Simulation summary

Task: estimate the r2SCAN0 result for lithium trifluoroberyllate (space group No. 14).
Answer: cell volume per atom 9.1 Å3/atom

Q: What does r2SCAN+rVV10 give for Cu₃PtTe₂I₃ (space group No. 164)?
A: The total magnetic moment per atom is 0.00 μ_B/atom.

Task: estimate the HSE result for YbSbO₄ (space group No. 65).
Answer: calculated minimum direct band gap 3.21 eV and volumetric mass density 7.69 g/cc

Task: estimate the HSE result for AgMnF₃ (space group No. 221).
Answer: total magnetic moment per atom 0.00 μ_B/atom

Task: estimate the r²SCAN result for PbCu2Pd4O8 (space group I4/mmm).
Answer: total magnetic moment per atom 0.00 μ_B/atom

Q: What does r2SCAN+D4 give for P8O17 (space group P1)?
A: The cell volume per atom is 14.4 Å3/atom.

Q: What does GGA-PBE give for Ho₄B₂O₉ (space group No. 5) (remark: 4f levels left out)?
A: The calculated minimum direct band gap is 4.46 eV.

Q: What does r²SCAN give for SmMg₂Cu₂Sb₃ (space group No. 156) (remark: 4f moments left out)?
A: The total magnetic moment per atom is 0.00 μ_B/atom.